DFT results

Formula  System  Theory  Remark  Stable charge across the gap of bixbyite In2O3 [e]
O vacancy plus 2 extra F atoms near the interface between (001)-oriented bixbyite In2O3 and an amorphous Al2O3 overlayer  0.1 Å deep in a-Al2O3, measured from interface 1  r2SCAN  one site in one model; shallow levels aren't counted  0.00